r2SCAN meta-GGA predicts that an In atom (bonded to 6 O; 3.05 Å from the defect) at interstitial H (charge +1; as a hydroxyl; nearest metals Ga at 2.3 Å, In at 2.6 Å, In at 2.8 Å, In at 3.0 Å and In at 3.0 Å) in amorphous In-Ga oxide (In:Ga = 3:1) (remark: such values missed their lab check, which had only other elements; a learned potential made the glass) has a quadrupole coupling C_Q of ¹¹⁵In of -378 MHz and a field-gradient asymmetry η of 0.11.
LAK on r2SCAN geometries predicts that an In atom (neighbours O at 2.10, 2.13, 2.14 and 2.19 Å; H at 1.83 Å; nearest metal Zn at 2.99 Å; 1.83 Å from the defect) at an O vacancy holding two H (charge +2; as one H on metal and a hydroxyl; the missing O was bonded to 2 In and 2 Zn; nearest metals In at 1.9 Å, In at 2.1 Å, Zn at 2.4 Å, Zn at 3.1 Å and Ga at 3.6 Å) in low-density amorphous structure of InGaZnO4 at 5.53 grams per cubic centimetre (remark: such values missed their lab check, which had only other elements; a learned potential made the glass) has a quadrupole coupling C_Q of ¹¹⁵In of 102 MHz and a field-gradient asymmetry η of 0.85.
r2SCAN meta-GGA predicts that an In atom (bonded to 5 O; 3.96 Å from the defect) at an O vacancy holding one H (charge -1; as H on metal; the missing O was bonded to 2 In and 1 Ga; nearest metals In at 1.9 Å, In at 2.1 Å, Ga at 2.9 Å, In at 3.1 Å and Ga at 3.2 Å) in In-Ga-Zn oxide (amorphous, 4:2:3 metal atomic ratio) (remark: such values missed their lab check, which had only other elements; a learned potential made the glass; it may ionize in a larger cell; metals trap two of the electrons, and in HSE06 such forms are almost never as stable as charge +1; includes a lasting rearrangement of the glass; the sign means little, as η is near 1) has a quadrupole coupling C_Q of ¹¹⁵In of 151 MHz and a field-gradient asymmetry η of 0.90.
r2SCAN meta-GGA gives an In atom (bonded to 6 O at 2.05 to 2.39 Å) in In-Ga-Zn oxide (amorphous, 1:2:1 metal atomic ratio) (quenched structure 3, no defects) (remark: such values missed their lab check, which had only other elements; a learned potential made the glass) a quadrupole coupling C_Q of ¹¹⁵In of -290 MHz and a field-gradient asymmetry η of 0.50.
r2SCAN meta-GGA gives an In atom (bonded to 5 O; 2.68 Å from the defect) at an O vacancy holding one H (charge -1; as H on metal; the missing O was bonded to 3 In; nearest metals In at 1.5 Å, In at 2.2 Å, Ga at 2.5 Å, In at 2.7 Å and In at 3.5 Å) in In-Ga-Zn oxide (amorphous, 3:1:2 metal atomic ratio) (remark: such values missed their lab check, which had only other elements; a learned potential made the glass; it may ionize in a larger cell; metals trap two of the electrons, and in HSE06 such forms are almost never as stable as charge +1; includes a lasting rearrangement of the glass) a quadrupole coupling C_Q of ¹¹⁵In of -222 MHz and a field-gradient asymmetry η of 0.44.
LAK on r2SCAN geometries gives an In atom (bonded to 5 O; 2.61 Å from the defect) at an O vacancy (charge +2; the missing O was bonded to 3 In; nearest metals In at 2.2 Å, In at 2.4 Å, In at 2.6 Å, In at 3.2 Å and In at 3.6 Å) in glassy In2O3 (remark: such values missed their lab check, which had only other elements; a learned potential made the glass) a quadrupole coupling C_Q of ¹¹⁵In of 355 MHz.
LAK on r2SCAN geometries predicts that an In atom (bonded to 6 O; 2.66 Å from the defect) at interstitial H (charge -1; as a hydroxyl; nearest metals Ga at 2.4 Å, In at 2.7 Å, In at 2.7 Å, In at 2.8 Å and In at 2.8 Å) in amorphous In-Ga-Zn oxide (In:Ga:Zn = 2:1:1) (remark: such values missed their lab check, which had only other elements; a learned potential made the glass; metals trap two of the electrons, and in HSE06 such forms are almost never as stable as charge +1) has a quadrupole coupling C_Q of ¹¹⁵In of 271 MHz.
LAK on r2SCAN geometries predicts that an In atom (bonded to 5 O and 1 H; to 6 O without the defect; 2.02 Å from the defect) at an O vacancy holding two H (charge 0; as two H on metals; the missing O was bonded to 1 In and 2 Ga; nearest metals Ga at 1.9 Å, Ga at 2.0 Å, In at 2.2 Å, In at 3.5 Å and Ga at 3.7 Å) in In-Ga-O in the amorphous phase (In:Ga at. ratio 1:1) (remark: such values missed their lab check, which had only other elements; a learned potential made the glass) has a quadrupole coupling C_Q of ¹¹⁵In of 209 MHz.